With r2SCAN, we obtain for Rh7Y8 (space group Pm-3m, no. 221) (spin-orbit: if heavy) a lowest principal value of ρe-ph at 300 K from r2SCAN with any correction for spin-orbit interaction of 18.61 μΩ·cm, a resistivity anisotropy ρ_max/ρ_min (r2SCAN, with any spin-orbit correction) of 1.00, an electron-phonon resistivity at 77 K in the Ziman approximation of 3.59 μΩ·cm, a phonon-limited TCR at 300 K (r2SCAN, including any SOC correction) of 0.349 % per K, an electron transport relaxation time τtr at 300 K (Drude model, r2SCAN, incl. any SOC correction) of 21.7 fs and a ħω_p (r2SCAN, incl. any SOC correction) of 3.48 eV.
With r2SCAN, we obtain for the (11-1) face of Cs2Hg3SiTe6 (space group C2/c, no. 15) a γ_surf of 0.1 J/m².
With r2SCAN, we obtain for BaNi3P8 (space group Cmcm) a maximum zone-center phonon frequency without the nonanalytic correction of 553 cm-1, a minimum optical vibrational frequency of 49 cm-1 and a vibrational frequency of barium moving in phase with its own copies of 61 cm-1.
With r²SCAN+rVV10, we obtain for RbLi2I2Br (space group P-4m2) a magnetic moment per atom of 0.0 μB/atom.
Calculations on Cu4Se4Ti (space group P-43m, no. 215) (temperature: 300, bands: hse06, carriers: electrons, doping: 19) with strained cells' stresses (r²SCAN) yield a longitudinal elastic stiffness given to AMSET of 114 GPa.
Calculations on AsSbSn2 (space group R-3m, no. 166) with PBEsol yield a mean atomic volume of 26 Å3/atom.
Calculations on B2ReRu (space group P-6m2, no. 187) with r²SCAN, with independent particles yield an optical constant k of the film at 193 nm of 1.85, an index of refraction of the film at 193 nm of 2.23 and a layer thickness d (OD = 3, λ = 193 nm) of 56 nm.
Calculations on Na2Si2O5 (space group P21) with r2SCAN yield an enthalpy of formation of -2.7 eV/atom. When Na2Si2O5 (SOL-A) is measured, the formation enthalpy is -590.36 kcal/mol, or -2.8445 eV/atom (298 K).